{"compound": "rutile GeO2", "system": "cadmium-on-germanium substitution", "method": "r²SCAN with HSE06 band edges", "remark": "a further charge may be stable", "most positive stable charge [e]": 0.00, "lowest stable defect charge state [e]": -2}
{"compound": "luzonite Ga3AlAs4", "space_group": "P-43m", "system": "tantalum-on-gallium substitution, an ordered alloy", "method": "DD-RSH-CAM", "remark": "a charge may not be stable", "most positive stable charge [e]": 2}
{"compound": "Al8SbAs7", "space_group": "F-43m", "system": "bismuth-on-aluminum substitution, an ordered alloy, on the 16e site with 4 As neighbours at a mean 2.48 Å", "method": "DD-RSH-CAM", "remark": "a charge may not be stable", "most positive stable charge [e]": 2}
{"compound": "MgZnO2", "space_group": "Pmc2_1", "system": "sodium-on-magnesium substitution, an ordered alloy", "method": "DD-RSH-CAM", "remark": "a further charge may be stable; this method missed its lab check", "most positive stable charge [e]": 1, "lowest stable defect charge state [e]": -1}
{"compound": "In3AlAs4", "space_group": "P-43m", "system": "Sr on In's site, an ordered alloy", "method": "DD-RSH-CAM", "remark": "a further charge may be stable; a lower state may be missing; this method missed its lab check", "most positive stable charge [e]": 1, "lowest stable defect charge state [e]": -1}
{"compound": "BiSbTe3", "space_group": "P2/m", "system": "platinum-on-antimony substitution, an ordered alloy", "method": "DD-RSH-CAM", "remark": "a further charge may be stable; this method missed its lab check", "most positive stable charge [e]": 1, "lowest stable defect charge state [e]": -1}
{"compound": "GaAl3P4", "space_group": "P-43m", "system": "Bi on Al's site, an ordered alloy", "method": "hybrid DFT (HSE06)", "most positive stable charge [e]": 2, "lowest stable defect charge state [e]": 0.00}
{"compound": "corundum-type Ga2O3", "system": "beryllium-on-gallium substitution", "method": "DD-RSH-CAM", "remark": "the carriers may be the host's own; a charge may not be stable; this method missed its lab check", "most positive stable charge [e]": 3}